* orthorhombic LaLiTe2 (Pmmn): r2SCAN+rVV10 shifted to the HSE06 gap refractive index in the long-wavelength limit 2.77, high-frequency dielectric constant 7.67, real part of the complex refractive index at 589 nm 3.06, Δn (long-wavelength limit) 0.205, optical anisotropy Δn (589 nm) 0.146, threshold energy for direct absorption of 1 per micrometer 1.54 eV
* monoclinic BiCsGeS4 (P2_1/c): r2SCAN shifted to the HSE06 gap with spin–orbit coupling refractive index in the long-wavelength limit 2.53, high-frequency dielectric constant 6.41, real part of the complex refractive index at 589 nm 2.85, Δn (long-wavelength limit) 0.142, optical anisotropy Δn (589 nm) 0.247, threshold energy for direct absorption of 1 per micrometer 2.39 eV
* CsNaAc2O4 (Cmcm): r2SCAN shifted to the HSE06 gap refractive index in the long-wavelength limit 1.87, high-frequency dielectric constant 3.51, real part of the complex refractive index at 589 nm 1.91, Δn (long-wavelength limit) 0.015, optical anisotropy Δn (589 nm) 0.016, Abbe number Vd 33
* monoclinic NbO4RbSr (P2_1/m): r2SCAN shifted to the HSE06 gap refractive index in the long-wavelength limit 1.70, high-frequency dielectric constant 2.90, real part of the complex refractive index at 589 nm 1.73, Δn (long-wavelength limit) 0.081, optical anisotropy Δn (589 nm) 0.087, Abbe number Vd 40
* rhombohedral potassium hexanitroruthenate(II) (K4Ru(NO2)6) (R-3): r2SCAN shifted to the HSE06 gap refractive index in the long-wavelength limit 1.74, high-frequency dielectric constant 3.01, real part of the complex refractive index at 589 nm 1.80, Δn (long-wavelength limit) 0.012, optical anisotropy Δn (589 nm) 0.012, Abbe number Vd 16
* CsPuS2 (R-3m): r2SCAN+rVV10 shifted to the HSE06 gap refractive index in the long-wavelength limit 2.25, high-frequency dielectric constant 5.08, real part of the complex refractive index at 589 nm 2.57, Δn (long-wavelength limit) 0.244, optical anisotropy Δn (589 nm) 0.546, threshold energy for direct absorption of 1 per micrometer 2.16 eV
* orthorhombic AgAlP2S6 (Fdd2): r2SCAN shifted to the HSE06 gap refractive index in the long-wavelength limit 2.32, high-frequency dielectric constant 5.40, real part of the complex refractive index at 589 nm 2.43, Δn (long-wavelength limit) 0.198, optical anisotropy Δn (589 nm) 0.235, Abbe number Vd 17
* triclinic C12H10CuIN6 (P-1): r2SCAN+rVV10 shifted to the HSE06 gap refractive index in the long-wavelength limit 1.95, high-frequency dielectric constant 3.82, real part of the complex refractive index at 589 nm 2.08, Δn (long-wavelength limit) 0.446, optical anisotropy Δn (589 nm) 0.489, threshold energy for direct absorption of 1 per micrometer 2.33 eV